Calculated properties

B2GP-PLYP-D3(BJ)//ωB97X-D3(BJ) gives the gas-phase electron-impact dissociative ionization e + HfF(NH3) → Hf(NH3)⁺ + F + 2e (remark: not checked against measurements; spin-contaminated) a thermochemical threshold energy at 0 K of 12.51 eV.

PBE0-D3(BJ) predicts that the gas-phase reaction NiCl2(tmeda) → NiCl2 + tmeda (tmeda: tetramethylethylenediamine) (remark: not checked against measurements) has a bond dissociation enthalpy at 298 K of 224.5 kJ/mol and a reaction entropy at 298 K and 1 bar of 181 J/(mol K).

optB88-vdW//PBE0-D3(BJ) gives the gas-phase reaction Hf(N(CH3)2)4 → Hf(CH3NCH2)(N(CH3)2)2 + HN(CH3)2 (remark: the same calculation in ωB97M-V missed its lab check on main-group barriers; the saddle lies below the separated products) an activation enthalpy at 298 K (one step) of 147.7 kJ/mol.

HSE06-D3(BJ)//r²SCAN+rVV10 gives the reaction WF6 → WF5* + F* at a full inhibitor layer of acetic acid (bound by AcOH + OH* → C2H3O2* + H2O; 3.4 per nm²) on amorphous SiO2 surface bearing 4.1 OH groups per nm² (1.45 nm² cell) (remark: not checked against measurements; one patch of a glass that a learned potential made; the slab has a lower form) a transition-state energy (relative to the separated reactants) of 0.79 eV, an activation barrier (from the adsorbed state) of 1.24 eV and a shift of the transition-state energy by the inhibitor (inhibited less uninhibited surface, each at its best site) of 0.35 eV.